* Al$_3$Ni$_2$ in P$\bar{3}$m1, interstitial boron (B$_{i}$), B on the Ni site with the host atom pushed off it, p(B$_2$H$_6$) = p(H$_2$) = 1 bar, assuming no compound formation: RPBE on rescaled r²SCAN geometries (remark: not checked against measurements; the lowest interstitial has a host atom off its site, which may take a high barrier to reach; in the undisturbed crystal it would dissolve less, bind to vacancies more strongly and perhaps move faster) log10 of the boron solubility (atoms per host atom) at 100 °C -16.4, log10 of the boron solubility (atoms per host atom) at 400 °C -6.3
* monoclinic HfO2 in P21/c, C on O's site next to Sn on Hf's site, charge +2, on the O site with 3 Hf at 2.04 to 2.14 Å: DFT-r2SCAN (remark: such values missed their lab check) initial-state ΔE$_B$(O 1s) w.r.t. perfect crystal (one atom at r = 3.1 Å from defect center, higher-valued of 2 site types at this r) 0.59 eV, initial-state chemical shift of the oxygen 1s binding energy for one atom 3.2 Å from the centre of the defect, referenced to the perfect lattice 0.57 eV, initial-state chemical shift of the oxygen 1s binding energy for one atom 3.3 Å from the centre of the defect, referenced to the perfect lattice 0.49 eV, initial-state O 1s core-level binding-energy shift relative to the perfect crystal (single atom 3.6 Å from the defect center, lower value of the 2 inequivalent sites at that distance) 0.51 eV, initial-state ΔE$_B$(O 1s) w.r.t. perfect crystal (one atom at r = 3.6 Å from defect center, higher-valued of 2 site types at this r) 0.83 eV, initial-state chemical shift of the oxygen 1s binding energy for one atom 5.4 Å from the centre of the defect, referenced to the perfect lattice 0.61 eV
* monoclinic ZrO2 in P21/c, Sc on Zr's site next to Ti on Zr's site, charge 0, spin 1/2, about C1 symmetry, nucleus: Ti with 7 O at 1.81 to 2.44 Å, part of the defect, 4.21 Å from the atom with the most spin: DFT-HSE06 (remark: not checked against measurements; a lower, rearranged state exists) e²qQ/h of ⁴⁷Ti 20.4 MHz, quadrupole asymmetry parameter 0.46
* Ti$_5$Si$_3$(0001), Si/Ti-terminated: Si$_2$H$_6$* → 2 SiH$_3$*: optB88-vdW//rev-vdW-DF2 (remark: not checked against measurements; the program warned about an electronic state) reaction energy with each species adsorbed separately -1.69 eV
* reaction RuO(chd)* → Ru(chd)* + O* on Ru(10-15) precovered with 11.8 O per nm², 1.35 nm² cell, chd: 1,3-cyclohexadiene: harmonic transition-state theory on RPBE//rev-vdW-DF2 (remark: the layer rearranges into a higher form than its reference, and a lower one may exist; an adsorbed state may be short-lived; the search may have missed a lower arrangement of the layer; may be too fast, as any rise to the separated fragments isn't counted) log₁₀ of the forward rate constant k$_f$ (s⁻¹) at 200 °C 11.7, log₁₀ of the forward rate constant k$_f$ (s⁻¹) at 300 °C 11.9, log₁₀ of the forward rate constant k$_f$ (s⁻¹) at 400 °C 12.0
* rutile tin dioxide in P4$_2$/mnm, nickel substituting for tin (NiSn), charge +1, spin 1/2, about C2v symmetry, nucleus: Ni with 6 O at 1.85 to 1.93 Å, part of the defect, 1.93 Å from the atom with the most spin: r²SCAN on HSE06 geometries (remark: not checked against measurements) eQV_zz/h for ⁶¹Ni -3.88 MHz
* non-crystalline ZrO$_2$ layer over a non-crystalline Al$_2$O$_3$ underlayer, O atom (bonded to 4 Zr at 2.07 to 2.78 Å; 3.1 Å from the defect's centre; 5.9 Å into the amorphous ZrO2 from the other interface) at an O vacancy (charge +2; 5.7 Å into the amorphous ZrO2 from the interface) in a stack: PBEsol ΔSCF on HSE06 geometries (remark: atoms' shifts narrowly missed their lab check; one small model of the interface; includes a wider rearrangement of the stack) oxygen 1s binding energy minus its average over the interior of the amorphous ZrO$_2$ lacking the defect 0.56 eV, O 1s binding energy shift due to initial-state effects, relative to the line averaged over the interior of the amorphous ZrO$_2$ before the defect is introduced 0.56 eV, screening contribution to the O 1s binding-energy shift with respect to the average inside the a-ZrO$_2$ without the defect 0.00 eV
* amorphous indium gallium oxide with an atomic In:Ga ratio of 1:1, O atom (bonded to 1 In and 3 Ga; 2.87 Å from the defect) at an O vacancy (charge 0; the missing O was bonded to 2 In and 2 Ga; nearest metals In at 2.0 Å, Ga at 2.0 Å, Ga at 2.4 Å, In at 2.9 Å and In at 3.4 Å): DFT-r2SCAN (remark: such values missed their lab check; a learned potential made the glass) ¹⁷O C_Q 2.34 MHz, η (EFG) 0.42
* hydroxylated α-cristobalite SiO$_2$(101) (single silanols, 4.9 OH/nm²), reaction O-Si(SiCl3)(OH)2* + H2O → O-Si(OH)3* + SiHCl3 (co-reactant's ligand exchange; following O-H* + Si2Cl6 → O-Si(SiCl3)Cl2* + HCl and then O-Si(SiCl3)Cl2* + H2O → O-Si(SiCl3)Cl(OH)* + HCl and then O-Si(SiCl3)Cl(OH)* + H2O → O-Si(SiCl3)(OH)2* + HCl; the grafted Si is bonded to one O of the surface; SiCl3 = trichlorosilyl), simulation cell of area 1.63 nm²: HSE06-D3(BJ)//r²SCAN+rVV10 (remark: r2SCAN+rVV10 missed its lab check on barriers; a higher saddle may lie on the way) activation energy from the adsorbed state 1.14 eV, relative energy of the TS (separated reactants = 0) 0.38 eV, reverse barrier height measured from the adsorbed product state 1.81 eV
* gaseous SnH3(OH), name: trihydrido(hydroxo)tin: binary-encounter-Bethe (BEB) theory on G0W0 levels//ωB97X-D3(BJ) (remark: not checked against measurements) total ionization cross section at an incident electron energy of 12 eV 0.0927 Å², total ionization cross section at an incident electron energy of 15 eV 0.989 Å², total ionization cross section at an incident electron energy of 20 eV 2.69 Å², total ionization cross section at an incident electron energy of 30 eV 5.00 Å², total ionization cross section at an incident electron energy of 50 eV 6.73 Å², total ionization cross section at an incident electron energy of 70 eV 7.04 Å²
* restructured bare (010) surface of β-Ga$_2$O$_3$ following adsorption of 10.2 molecules of HCl per square nanometer, cell area 1.37 nm²: r²SCAN+rVV10 (remark: a rebuilt layer, which a real surface needn't reach) E$_v$ of the slab's upper half relative to E$_{vac}$ -8.44 eV, LUMO energy of the top half of the slab with respect to the vacuum level -4.33 eV
* reaction Ti(N(CH3)2)2Cl2* + H* → Ti(N(CH3)2)2Cl* + HCl* on Si-terminated C54-TiSi2(111) precovered with 13.9 H per nm², A = 1.36 nm²: harmonic transition-state theory on RPBE//rev-vdW-DF2 (remark: the surface itself rearranges; the barrier may be too high, as the path starts above the reactants' lowest state; the layer rearranges into a higher form than its reference, and a lower one may exist; may include a further rebuilding of the surface; may be too fast, as any rise to the separated fragments isn't counted) log10 of the site-normalized forward rate constant in s⁻¹ at unit coverages, 200 °C -11.8, log10 of the site-normalized forward rate constant in s⁻¹ at unit coverages, 300 °C -7.4, log10 of the site-normalized forward rate constant in s⁻¹ at unit coverages, 400 °C -4.3
* clausthalite (lead selenide), ruthenium substituting for lead (RuPb): DD-RSH-CAM (remark: spin-orbit coupling matters here, and is left out; less sure for a partly filled d or f shell; this method missed its lab check) E(0/+) - E$_{VBM}$ 0.27 eV, E$_{CBM}$ - E(0/+) 0.26 eV
* an extra O atom in amorphous WSi2, in one cell, at the most stable site, with nearby atoms Si 1.68, Si 1.71, W 2.29 Å away: DFT-r2SCAN (remark: a learned potential made the glass) net Bader charge of the oxygen atom -1.62 e, approximate partial atomic volume of oxygen 12.8 Å³, max. host atom displacement (Si moves most) 1.41 angstrom
* a 6-atom Fe cluster on bare β-Si3N4(0001), unreacted with the surface: HSE06+D3(BJ)//r²SCAN+rVV10 (remark: the same calculation in r2SCAN+rVV10 missed its lab check; the program warned about an electronic state; its magnetic state differs between methods; the surface is metastable, as it has a lower form; the flat form isn't level) heaped or upright minus flat-lying energy difference 1.82 eV
* amorphous gallium zinc oxide with an atomic Ga:Zn ratio of 1:1, O atom (bonded to 2 Ga and 1 Zn; 2.37 Å from the defect) at an O vacancy (charge +2; the missing O was bonded to 2 Ga and 1 Zn; nearest metals Ga at 1.8 Å, Zn at 2.5 Å, Ga at 2.6 Å, Ga at 2.7 Å and Ga at 3.4 Å): LAK on r²SCAN geometries (remark: such values missed their lab check; a learned potential made the glass; includes a lasting rearrangement of the glass) ¹⁷O C_Q 4.76 MHz